DFT results

1. WMoIrPt [Pmmm]: r²SCAN+SOC average volume per atom 15.0 Å^3/atom
2. SrIrFeB2 [I-4m2]: AM05+SOC near-Fermi-level density of states (DOS, window half-width ≈ 0.2 eV) 0.712 states/eV per atom, largest atomic spin magnetic moment 0.517 μ_B, magnitude of the largest atomic orbital magnetic moment 0.024 μ_B
3. Ga2Al3Sb5 [R3m]: DFT (PBEsol) lowest zone-center optical phonon frequency (negative if imaginary) 33.96 1/cm, isotropic average of the lattice thermal conductivity tensor at room temperature 27.00 W/m-K, κ_lat ⊥ c at room temperature 29.50 W/m-K, lattice thermal conductivity κ_L along c at room temperature 21.98 W/m-K, average κ_L at room temperature (isotopically pure) 27.46 W/m-K
4. CoRuHf4 [I422]: DFT (PBEsol) near-Fermi-level density of states (DOS, window half-width ≈ 0.2 eV) 0.918 states/eV per atom, Voigt–Reuss–Hill shear modulus 37.56 GPa, Young's modulus (Voigt–Reuss–Hill average) 103.9 GPa, c11 202.5 GPa, c12 174.3 GPa, c13 86.88 GPa
5. TiNaKF6 [P312], biaxially strained by +2% in the (10-10) plane: G0W0+BSE lowest direct exciton binding energy 4.280 eV, energy of the first bright exciton 6.742 eV, n_BSE(589 nm) 1.422
6. AlN [P42/mnm], uniaxial [110] strain of +1.5%: HLE16 calculated electronic band gap 4.73 eV [experiment: unstrained AlN (phase not stated): band gap 6.2 eV (298 K, second group's measurement, ±0.1 eV, optical absorption)]
7. Ti6Zr3C2N [C2/m]: PET-MAD-S 1.6 (machine-learned potential) average volume per atom 15.5 Å^3/atom
8. Sr2Pd [Fm-3m]: DFT (r2SCAN) bulk modulus B_0 29 GPa
9. Hf2Ti2C3 [I4/mmm], on the lattice of Hf2Mo2C3: r²SCAN+SOC near-Fermi-level density of states (DOS, window half-width ≈ 0.2 eV) 0.417 states/eV per atom
10. Al2BaGe2 [I4/mmm]: DFT (PBEsol) phonon-limited basal-plane resistivity at room temperature 23.80 μΩ-cm, phonon-limited electrical resistivity ρ_c at room temperature 24.96 μΩ-cm, electron-phonon coupling strength λ 0.298, 300 K electron mean free path 12.16 nm
11. ordered Cs0.5Rb0.5NaZr0.5Ti0.5O3 [Amm2]: DFT (PBEsol) average volume per atom 16.2 Å^3/atom
12. ZnPt2Y3 [P4/mmm]: DFT (PBEsol) calculated electronic band gap 0.00 eV
13. WRu2Ni [I4/mmm]: DFT (PBEsol) average volume per atom 13.3 Å^3/atom
14. ZrO2 [C2/m], on the lattice of TiO2: r²SCAN+D3(BJ) direction-averaged optical dielectric constant 4.213, mean long-wavelength refractive index 2.053 [experiment: unstrained ZrO2 (phase not stated): electronic permittivity 4.8 (from refractive index squared), refractive index 2.13]
15. Ga2AuAlBa [Imm2]: hybrid DFT (HSE06) average volume per atom 22.7 Å^3/atom
16. CdAgCuGeS2Te2 [C2], with the lattice vectors of CuAgCdSiS2Te2: HISS calculated smallest direct gap 1.205 eV